First-principles data

According to r²SCAN+rVV10, a hexagonal wurtzite Zn0.67Mg0.33O(0001) slab between the Nb-terminated (111) surfaces of two NbN electrodes shorted together (8 cation planes thick, ordered alloy with zigzag chains of the rarer cation, rock-salt NbN strained to fit the film, single domain, at the interface that the polarization points toward) (remark: not checked against measurements; an interface reacted; the film reconstructed here) has a 2D density of Mg(film)···Nb(electrode) close contacts of 11.0 per nm², a minimum Mg(film)–Nb(electrode) interatomic distance d_min of 3.21 Å and a mean interfacial bond length between film Mg and electrode Nb of 3.41 Å.